DFT results

Hf2Te (space group No. 194) / r2SCAN / E_form -0.5 eV/atom